Calculated properties

DFT (PBEsol) predicts that BaSrF₄(11-20) (R-3m, No. 166) (4.3 Å thick film) (remark: doubtful: it includes the strain energy of another functional's geometry) has an E_surf of 0.41 J/m2.

DFT (LDA) gives Sr₂ScVO₆(100) (I4/m, No. 87) (8.3 Å thick film) (remark: doubtful: it includes the strain energy of another functional's geometry) an E_surf of 1.31 J/m2.

DFT (LDA) gives hafnium(IV) carbide(11-20) (P6₃mc, No. 186) (5.7 Å thick film) (remark: doubtful: it includes the strain energy of another functional's geometry) an E_surf of 2.42 J/m2. When HfC (phase not stated) is measured, the mean surface energy is 2.13 J/m² (1723 K, multiphase equilibrium).

PET-MAD-S 1.6 (machine-learned potential) predicts that rock-salt columbium carbide(001) (17.7 Å thick film) has an E_surf of 1.41 J/m2. Experimentally, NbC (Fm-3m) has a mean surface energy of 2.35 J/m².